Calculated properties

Calculations on NaMg(SO4)F·2H2O (space group P21/m) with r2SCAN yield a dimensionless Fröhlich coupling strength for electrons of 3.24, a polaron binding energy for electrons of 208 meV, an electron polaron effective mass of 1.0 m0, a valence-band Fröhlich constant of 12.2 and an average longitudinal optical (LO) phonon energy of 62 meV.
Calculations on the titanium vanadium selenide TiV2Se4 (space group C2/m, monoclinic) (600 K) with r2SCAN yield a lattice thermal conductivity along the a axis of 2.5 W/m-K, a LTC along the b-axis of 3.3 W/m-K and a κL along c of 2.2 W/m-K.
Calculations on AgBS2 (space group C2/c, monoclinic) with r2SCAN+rVV10 yield an average volume per atom of 18 Å³ per atom.
Calculations on the gadolinium yttrium oxide Gd5Y3O12 (space group I2_12_12_1, orthorhombic) with r2SCAN (remark: without LO-TO splitting) yield an ω_max(Γ) of 575 cm^-1.